- Ta in hcp Ru at the symmetric tilt grain boundary with boundary plane (11-23) and rotation axis [1-100], X_Ru substitutional at the GB, distance to GB plane 1.2 Å, one X atom per 0.83 nm²: r2SCAN (remark: this method missed its lab check) dopant or impurity segregation energy, bulk Ru substitutional site as zero (negative if trapped) -0.34 eV